{"formula": "Sc₃O", "sg": "P6₃22", "case": "(112̄0) face, t_film = 13.9 Å", "xc": "HSE06", "remark": "doubtful: it includes the strain energy of another functional's geometry", "surface energy [J/m²]": 1.5}
{"formula": "Al₂CoRh", "sg": "Fm3̄m", "xc": "WC", "remark": "doubtful: it includes the strain energy of another functional's geometry", "formation energy [eV per atom]": -0.8}
{"formula": "Sc2FeSi2", "sg": "C2/m", "case": "(010) surface, 3.9 Å film", "xc": "PBEsol", "computed band gap [eV]": 0.0}
{"formula": "Al₆Ag", "sg": "R3̄m", "case": "Pb_Ag center, 1 in every 4 substituted", "xc": "SOGGA", "density of states within about 0.4 eV of the Fermi level [states/eV per atom]": 0.362}
{"formula": "ZrSHBr", "sg": "R3m", "case": "sheet, 2 layers", "xc": "LDA", "remark": "doubtful", "electron affinity [eV]": 6.3}
{"formula": "Mn₄ScP₂", "sg": "P4₂/mnm", "xc": "SevenNet-l3i5 (machine-learned potential)", "remark": "without LO-TO splitting", "highest zone-center phonon [cm⁻¹]": 430}
{"formula": "Au3Ag3Ga", "sg": "P63/m", "case": "Ge substituting for Ga, 1 in 4", "xc": "PET-OMat-S (machine-learned potential)", "substitution energy [eV]": 0.5}
{"formula": "Cu₂NiPd", "sg": "R3̄m", "case": "(101̄0) face, t_film = 6.0 Å", "xc": "PBEsol", "remark": "doubtful", "spin polarisation near the Fermi level [%]": -41.90}
{"formula": "Cr2Nb2C3Si", "sg": "P3m1", "xc": "r2SCAN+rVV10", "formation energy [eV per atom]": -0.3}
{"formula": "β-CuPd", "case": "Pt_Cu center, Pt doping level: 12.5%", "xc": "PBEsol", "density of states within about 0.4 eV of the Fermi level [states/eV per atom]": 0.822}
{"formula": "CdCN2", "sg": "R-3m", "case": "Mn substituting for Cd, 12.5% Mn", "xc": "r²SCAN", "net spin moment of the cell [μB]": 5, "largest spin moment on one atom [μB]": 4.421}
{"formula": "AlPtRhMg", "sg": "F4̄3m", "case": "Fe_Rh center, 1 in every 8 substituted", "xc": "r2SCAN+SOC", "remark": "doubtful", "density of states within about 0.4 eV of the Fermi level [states/eV per atom]": 0.315}